[PW91] orthorhombic PdPtGeSi (1 0 0) surface (Pmn2_1), d_slab = 7.1 Å: density of states within about 0.2 eV of the Fermi energy = 0.391 states/eV per atom
[PBEsol] tetragonal PtPd2 (0 0 1) surface (I4/mmm), d_slab = 5.9 Å: calculated band-gap energy = 0.0 eV
[PBEsol] orthorhombic titanium digermanide (TiGe2) (Immm), (0 1 0) facet, d_slab = 3.5 Å: average nearest-neighbor distance ⟨d_NN⟩ = 2.602 angstrom, z_max − z_min of the slab's atomic positions = 2.201 angstrom, minimum distance between any two atoms = 2.602 angstrom
[PBEsol] anti-rutile dititanium nitride, neutral nitrogen monovacancy, 24-atom supercell: avg. 1NN radial relaxation around the defect (+ outward, − inward) = 0.028 angstrom, largest displacement of a host atom = 0.060 angstrom
[PBE] orthorhombic Zr4CN (Cmmm), neutral nitrogen-on-carbon antisite, 24-atom cell, μ_i = μ_i(pure element) (remark: doubtful: it includes the strain energy of another functional's geometry): E_form = -2.3 eV
[PBEsol] cubic In4Sb3As (P-43m) (remark: doubtful: the k-mesh, or the interpolation on it, may be too coarse): modulus of rigidity (Hill average) = 13.29 GPa, E_VRH = 36.32 GPa, Poisson's ratio from the Hill-averaged bulk and shear moduli = 0.366, Vickers hardness H_V from an empirical formula = 2.007 GPa, longitudinal wave speed c_L in a polycrystal = 3.337 km/s, transverse acoustic velocity v_T in polycrystalline form = 1.534 km/s
[PBE+D3(BJ)] ZrSnTe4 (P2/m), neutral Sn interstitial, 24-atom cell: density of states within about 0.4 eV of the Fermi energy = 0.447 states/eV per atom
[PET-OMat-S (machine-learned potential)] monoclinic ScIn5Y2N8 (Pm): atomic volume = 13 A^3/atom
[PBE0] rhombohedral Al5PAs3Sb (R3m): calculated width of the largest electronic gap close to E_F = 1.677 eV, calculated energy gap between occupied and unoccupied states = 1.677 eV
[PBE] ferroelectric lithium metaniobate (R3c), neutral hydrogen interstitial defect, 40-atom cell, μ_i = μ_i(pure element): E_form = 1.0 eV
[WC] AgCuZn2 (P4/mmm), (110) surface, 4.3 Å film: electron work function = 4.4 eV
[PBEsol] rhombohedral GeBiTe2 (11-20) surface (R-3m), d_slab = 4.1 Å (remark: doubtful): density of states within about 0.2 eV of the Fermi energy = 0.434 states/eV per atom
[r2SCAN] tetragonal YTh (P4/mmm): bulk modulus = 46 GPa
[LDA] MgSnSSe (R3m), (11-20) surface, 3.9 Å film: conduction band minimum below the vacuum level = 3.2 eV
[r2SCAN] PdNiGeSi, (010) film, about 12 Å thick (on the ordered crystal's own axes), with V for the outermost Ge: magnetic moment = 0.4 μB/atom
[LDA] WGeSi, (001) slab, film thickness ca. 12 Å, Miller indices {101} referred to the underlying tetragonal lattice: density of states within about 0.2 eV of the Fermi energy = 0.433 states/eV per atom
[r2SCAN] monoclinic Be5ZnO6 (Cm), neutral beryllium monovacancy (site 5 of 5), 36-atom supercell: net spin magnetisation per cell = 2 Bohr magnetons, maximum site-projected spin moment = 0.329 Bohr magnetons
[MACE-MPA-0 (machine-learned potential)] CuSnO2 (P4mm) (remark: doubtful: it includes the strain energy of another functional's geometry): ΔE_f = -0.9 eV atom⁻¹
[TPSS] trigonal lithium iodate (LiIO3) (P3), neutral iodine monovacancy, 30-atom cell, μ_i = μ_i(pure element) (remark: doubtful: it includes the strain energy of another functional's geometry): E_form = 5.8 eV
[revPBE] InCu3O2 (R-3m), neutral Cu vacancy, 24-atom cell, from the pure elements: E_form = 0.2 eV
[PBE] NbMo2CN2 (P-6m2), B substituting for C, 1 in 4: density of states within about 0.4 eV of the Fermi energy = 0.207 states/eV per atom
[PBEsol] tetragonal BiInH6 (P4/mmm): density of states within about 0.4 eV of the Fermi energy = 0.109 states/eV per atom
[r2SCAN] RuGe (Pm-3m), neutral Ge-on-Ru antisite, 32-atom cell: avg. 1NN radial relaxation around the defect (+ outward, − inward) = 0.075 angstrom, largest displacement of a host atom = 0.075 angstrom
[PBEsol] LiTiO2 (I41/amd), (100) surface, 8.1 Å film (remark: doubtful: it includes the strain energy of another functional's geometry): surface energy σ = 1.1 J/m²